First-principles data

Mg<sub>2</sub>Ni<sub>21</sub>B<sub>6</sub> in Fm-3m was studied in DFT-r2SCAN, where its mean Mg Bader volume equals 5.1 Å^3, its mean Ni Bader volume equals 11.0 Å^3 and its mean B Bader volume equals 7.1 Å^3.

Within DFT-r2SCAN, MnCu<sub>6</sub>Zn in C2/m is found to have a mean Mn Bader volume of 11.1 Å^3, a mean Cu Bader volume of 12.3 Å^3 and a mean Zn Bader volume of 11.7 Å^3.

Within DFT-r2SCAN, BaCo4Ge6 in I-42m is found to have a mean Ba Bader volume of 21.0 Å^3, a mean Co Bader volume of 12.6 Å^3 and a mean Ge Bader volume of 17.6 Å^3.

Within DFT-r2SCAN, WGa12Al6 in R-3 is found to have a mean W Bader volume of 26.5 Å^3, a mean Ga Bader volume of 20.1 Å^3 and a mean Al Bader volume of 11.3 Å^3.

Within r²SCAN+rVV10, K<sub>3</sub>Hg<sub>2</sub>PaSe<sub>6</sub> in C2/m is found to have a mean K Bader volume of 21.7 Å^3, a mean Hg Bader volume of 25.7 Å^3, a mean Pa Bader volume of 20.3 Å^3 and a mean Se Bader volume of 36.2 Å^3.

Within r²SCAN+rVV10, CsLaZnSe<sub>3</sub> in Cmcm is found to have a mean Cs Bader volume of 38.8 Å^3, a mean La Bader volume of 21.6 Å^3, a mean Zn Bader volume of 15.0 Å^3 and a mean Se Bader volume of 39.2 Å^3.

SrCO<sub>3</sub> in P2<sub>1</sub>/m was studied in DFT-r2SCAN, where its mean Sr Bader volume equals 16.7 Å^3, its mean C Bader volume equals 3.4 Å^3 and its mean O Bader volume equals 15.5 Å^3.

CuMnIn2Te4 in I-42m was studied in r²SCAN+rVV10, where its mean Cu Bader volume equals 17.4 Å^3, its mean Mn Bader volume equals 17.6 Å^3, its mean In Bader volume equals 26.6 Å^3 and its mean Te Bader volume equals 42.0 Å^3.

W<sub>2</sub>NiB<sub>2</sub> in Immm was studied in DFT-r2SCAN, where its mean W Bader volume equals 12.7 Å^3, its mean Ni Bader volume equals 9.8 Å^3 and its mean B Bader volume equals 8.0 Å^3.

Within DFT-r2SCAN, Sr2Ir4AlSi3 in P-4m2 is found to have a mean Sr Bader volume of 16.2 Å^3, a mean Ir Bader volume of 25.5 Å^3, a mean Al Bader volume of 6.3 Å^3 and a mean Si Bader volume of 12.4 Å^3.

Ca5(HAsO4)2(AsO4)2·4H2O in C2/c was studied in DFT-r2SCAN, where its mean Ca Bader volume equals 12.1 Å^3, its mean H Bader volume equals 1.8 Å^3, its mean As Bader volume equals 8.0 Å^3 and its mean O Bader volume equals 17.5 Å^3.

FeCl<sub>3</sub> in P312 was studied in r²SCAN+U+rVV10, where its mean Fe Bader volume equals 9.1 Å^3 and its mean Cl Bader volume equals 27.8 Å^3.